Task: estimate the rev-vdW-DF2 result for SbBN₂ (Pmmn, orthorhombic) (at 1.5 GPa).
Answer: lattice constant a 2.710 Å, lattice constant b 4.723 Å, lattice constant c 7.143 Å, density 5.833 g/cm³, mean distance to the nearest neighbour 1.637 Å and shortest distance from B to its first shell of neighbours 1.470 Å